DFT results

[B2GP-PLYP-D3(BJ)//ωB97X-D3(BJ)] the gas-phase dissociative ionization e⁻ + Ir(NH2) → Ir + NH2⁺ + 2 e⁻ (remark: not checked against measurements): minimum energy thermochemically required for the reaction at 0 K = 14.19 eV